Computed values

Q: What does r2SCAN+rVV10 give for Co(CO)3(NO) adsorbed on bare Ru(0001) (coverage 0.99 per nm², intact) (remark: partly dissociated, with a bond stretched by over 18%)?
A: The largest Δd(Co-C) on adsorption is 0.086 angstrom.

Q: What does r2SCAN+rVV10 give for Co(CO)3(NO) adsorbed on bare CoSi2(111), ending in a Si-Co-Si trilayer (coverage 0.91 per nm², intact) (remark: at best metastable, as a reacted form is lower in r2SCAN+rVV10)?
A: The largest Δd(Co-C) on adsorption is -0.028 angstrom.